First-principles data

Crystal	Functional	Result
orthorhombic Pd₃Te₂(110)/trigonal La₂O₃(0001) junction	r2SCAN+rVV10	shortest distance across 2.21 Å; interface dipole 0.94 eV
D03 LaMg₃(110)/cubic AlP(110) junction	r2SCAN+rVV10	shortest distance across 2.68 Å; interface dipole -0.97 eV
cubic TiW(100) [bcc (100)]/olivine-type BeAl₂O₄(010) junction	r2SCAN+rVV10	shortest distance across 1.98 Å; interface dipole 0.08 eV
CrB-type NiB(010)/cubic PbSe(100) junction	r2SCAN+rVV10	shortest distance across 2.53 Å; interface dipole 0.95 eV
tetragonal CuAl₂(101)/cubic Ca₃SnO(100) junction	r2SCAN+rVV10	shortest distance across 1.81 Å; interface dipole 2.67 eV
P21/m MoTe2(001) on I4/mmm Ca4Sb2O(001)	r2SCAN+rVV10	shortest distance across 3.23 Å; interface dipole 0.55 eV
hexagonal Hf₅Si₃(0001)/InSe(0001) [P6₃/mmc] junction	r2SCAN+rVV10	shortest distance across 2.58 Å; interface dipole -2.02 eV
TiSi₂(111) [Fddd]/orthorhombic perovskite YScO₃(001) junction	r2SCAN+rVV10	shortest distance across 1.70 Å; interface dipole 1.55 eV
tetragonal ZnGeAs₂(100)/cubic GaP(100) junction, coincidence cell 2	r2SCAN+rVV10	shortest distance across 2.30 Å
Pm-3m HoMg(100) on P213 ZrOS(100)	r2SCAN+rVV10	shortest distance across 2.22 Å; interface dipole -1.67 eV
orthorhombic FeAl₃Si₂(001)/defect chalcopyrite ZnAl₂Te₄(100) junction	r2SCAN+rVV10	shortest distance across 2.58 Å; interface dipole -0.71 eV
cubic PdCu₃(110)/orthorhombic GdAlO₃(100) junction	r2SCAN+rVV10	shortest distance across 1.88 Å; interface dipole 0.01 eV